Simulation summary

PBEsol run on ordered CdSe0.5S0.5 [P-4m2], +0.75% biaxial strain in the (001) plane finished: lowest ω_opt(Γ) (< 0 if imaginary) = 47.74 cm-1
PBE+D3 run on ordered AlAs0.5P0.5 [P3m1] finished: lowest ω_opt(Γ) (< 0 if imaginary) = 87.31 cm-1
MACE-MPA-0 (machine-learned potential) run on SeSi3O8 [C2] finished: lowest ω_opt(Γ) (< 0 if imaginary) = 30.70 cm-1
PET-MAD-S 1.6 (machine-learned potential) run on hexagonal-diamond Ge [P63/mmc], +1.2% shear strain between [11-20] and [0001] finished: lowest ω_opt(Γ) (< 0 if imaginary) = 60.95 cm-1
MACE-MPA-0 (machine-learned potential) run on Mg2HgZnO4 [Amm2] finished: lowest ω_opt(Γ) (< 0 if imaginary) = 33.32 cm-1
PBE run on ordered Hg0.5Zn0.5S [P3m1], +0.8% uniaxial strain along [0001] finished: lowest ω_opt(Γ) (< 0 if imaginary) = 39.83 cm-1
PET-OMAD-S (machine-learned potential) run on Ge2SSe [Pmm2] finished: lowest ω_opt(Γ) (< 0 if imaginary) = -89.20 cm-1
PET-OMat-S (machine-learned potential) run on InGaAlSb3 [P3m1] finished: lowest ω_opt(Γ) (< 0 if imaginary) = 33.08 cm-1
LDA run on anatase-type ZrO2 [I41/amd], -3% biaxial strain in the (110) plane finished: lowest ω_opt(Γ) (< 0 if imaginary) = 80.91 cm-1, direction-averaged optical dielectric constant = 4.498, n∞ (orientational average) = 2.121; vs measured: unstrained ZrO2 (cubic, Fm-3m): refractive index 2.15 (probably yttria-stabilised); unstrained ZrO2 (phase not stated): electronic permittivity 4.8 (refractive index squared)
MACE-MPA-0+D3(BJ) (machine-learned potential) run on YIn2AlN4 [I4/mmm], at 4 GPa finished: lowest ω_opt(Γ) (< 0 if imaginary) = -318.1 cm-1
PBEsol run on Li3SbO4 [I4/mmm], +0.8% biaxial strain in the (001) plane finished: lowest ω_opt(Γ) (< 0 if imaginary) = -111.0 cm-1, direction-averaged optical dielectric constant = 4.157, n∞ (orientational average) = 2.039, birefringence (ne − no) = -0.049
PET-OMAD-S (machine-learned potential) run on SnIn2Te4 [I-4m2] finished: lowest ω_opt(Γ) (< 0 if imaginary) = -41.68 cm-1
PBEsol run on SrTi2SnO6 [Fm-3m] finished: lowest ω_opt(Γ) (< 0 if imaginary) = -153.0 cm-1
LDA run on TiWZn6 [P4/mmm] finished: lowest ω_opt(Γ) (< 0 if imaginary) = 123.6 cm-1
SevenNet-l3i5 (machine-learned potential) run on Na2Mg2GeSe [Pmm2] (remark: doubtful: it relaxed to a cell whose proportions differ from the given one's by over 8%) finished: lowest ω_opt(Γ) (< 0 if imaginary) = -36.82 cm-1
SevenNet-0 (machine-learned potential) run on ordered In0.5Ga0.5N [P-4m2], -2% biaxial strain in the (001) plane finished: lowest ω_opt(Γ) (< 0 if imaginary) = 138.6 cm-1